Computed values

normal spinel Mg2SnO4 in Fd-3m, No. 227 was studied in PBEsol, where its lattice constant a equals 8.582 Å, its crystallographic density Dx equals 4.861 g cm⁻³ and its mean nearest-neighbor separation equals 2.003 Å. Experimentally, Mg2SnO4 (Fd-3m) has a = 8.601 Å (spinel) and a density of 4.864 g/cm³ (spinel, X-ray density).
RbK2GdS3 in P2_13, No. 198 was studied in PBE+U, where its largest atomic spin magnetic moment equals 6.880 μ_B.
Within WC, a sheet of WTe2 is found to have a calculated VBM–CBM gap of 1.2 eV.
InGa2B2P5 in I-4m2, No. 119 (+0.5% equibiaxial strain in (001)) was studied in PET-OMAD-S (machine-learned potential), where its total energy per atom referenced to zero strain equals 0.462 meV per atom and its mean in-plane stress σ∥ (positive = tensile) equals 0.854 GPa.
Within vdW-DF-cx, BiAsTe2 in P3m1, No. 156 is found to have a calculated VBM–CBM gap of 0.0 eV.
As3InS3Se3 in R3m, No. 160 was studied in PET-OMAD-S+D3(BJ) (machine-learned potential), where its average volume per atom equals 20 Å^3/atom.
Within PET-MAD-S 1.6 (machine-learned potential), AgAu2Ga in F-43m, No. 216 (remark: without LO-TO splitting) is found to have a top zone-centre optical mode of 119 1/cm.
Within r2SCAN, W5Mo2 in Fmmm, No. 69 is found to have a largest W–ligand distance in the first coordination shell of 2.744 Å.
Within vdW-DF-C09, AgO4I in I-42m (remark: doubtful) is found to have a G_Hill of 6.58 GPa, an E_VRH of 18.89 GPa, an elastic tensor component C11 of 64.92 GPa, an elastic tensor component C12 of 62.98 GPa, an elastic tensor component C13 of 33.50 GPa and an elastic tensor component C33 of 61.50 GPa.
Within SevenNet-l3i5 (machine-learned potential), BaCaTi2O6 in Pm, No. 6 (remark: doubtful) is found to have a lowest zone-centre optic mode frequency (negative when imaginary) of -59.07 1/cm.
Within rev-vdW-DF2, Pd2Ga in P-62m, No. 189 is found to have a density of states within about 0.2 eV of the Fermi energy of 0.458 states/eV per atom.
SrSc2SnO6 in R32 (at 12 GPa) was studied in r2SCANh, where its calculated VBM–CBM gap equals 2.6 eV.